Calculated properties

(010) TiSn2 surface [No. 70], 4.8 Å film by HSE06 → density of electronic states g(E) within roughly 0.2 eV on either side of the Fermi level 0.330 states/eV per atom
(010) SrZn2Al5 surface [No. 71], 7.3 Å film by PBEsol (remark: doubtful) → density of electronic states g(E) within roughly 0.2 eV on either side of the Fermi level 0.524 states/eV per atom
(0001) Pt2Te surface [No. 194], 4.3 Å film by mBEEF → density of electronic states g(E) within roughly 0.2 eV on either side of the Fermi level 0.707 states/eV per atom
MgPdAu6 [I4/mmm], (100) surface, 10.0 Å film by PBEsol (remark: doubtful) → density of electronic states g(E) within roughly 0.2 eV on either side of the Fermi level 0.339 states/eV per atom
(110) Pd8ZnIn2 surface [No. 12], 7.8 Å film by HSE06 → density of electronic states g(E) within roughly 0.2 eV on either side of the Fermi level 0.291 states/eV per atom
rhombohedral Ni3Se2 [R32], (0001) surface, 19.0 Å film by PBEsol → density of electronic states g(E) within roughly 0.2 eV on either side of the Fermi level 0.620 states/eV per atom
La2IrRhB2N2 [No. 115] by rev-vdW-DF2 → density of electronic states g(E) within roughly 0.2 eV on either side of the Fermi level 0.217 states/eV per atom
(0001) D024 TiPt3 surface, 11.2 Å film by PBEsol → density of electronic states g(E) within roughly 0.2 eV on either side of the Fermi level 0.567 states/eV per atom
(100) WCo2Ni surface [No. 119], 3.5 Å film by optPBE-vdW → density of electronic states g(E) within roughly 0.2 eV on either side of the Fermi level 1.734 states/eV per atom, near-E_F spin polarization -42.45 %, largest local magnetic moment (spin contribution) 1.534 μB
Sr6RhSb2, (10-10)-oriented film, about 8 Å thick (on the ordered crystal's own axes), with Ba for the outermost Sr by HSE06 → density of electronic states g(E) within roughly 0.2 eV on either side of the Fermi level 0.509 states/eV per atom
Ba2ZnAl [R3m], (11-20) surface, 4.5 Å film by BEEF-vdW (remark: doubtful) → density of electronic states g(E) within roughly 0.2 eV on either side of the Fermi level 1.231 states/eV per atom
WAgCu, (100)-oriented film, about 11 Å thick, with Ni for the outermost Ag by AM05 → density of electronic states g(E) within roughly 0.2 eV on either side of the Fermi level 0.653 states/eV per atom
(101) Ag4Sn surface [No. 87], 7.1 Å film by PBEsol → density of electronic states g(E) within roughly 0.2 eV on either side of the Fermi level 0.414 states/eV per atom
(001) Y2RhAl4Ge2 surface [No. 139], 9.8 Å film by HSE06 → density of electronic states g(E) within roughly 0.2 eV on either side of the Fermi level 0.539 states/eV per atom
Ni2Cu2Al3 [R3m] by HSE06 → density of electronic states g(E) within roughly 0.2 eV on either side of the Fermi level 0.353 states/eV per atom
MnAl2Ge, (001) film, about 8 Å thick (on the ordered crystal's own axes), with Tl for the outermost Al by r2SCAN → density of electronic states g(E) within roughly 0.2 eV on either side of the Fermi level 0.481 states/eV per atom, near-E_F spin polarization -30.07 %, largest local magnetic moment (spin contribution) 3.286 μB